| formula | system | theory | remark | transition level above valence band of amorphous InGaZnO4 (+2/+1) [eV] |
|---|---|---|---|---|
| O vacancy with added S near the amorphous SiO₂/amorphous InGaZnO₄ interface (model 2) | depth in a-SiO₂ = 0.4 Å, relative to interface 1 | TASK | one site in one model; a metastable level in HSE06; the defect moves or rebonds away from this site; includes a wider rearrangement of the stack; the same calculation in HSE06 missed its lab check | 0.73 |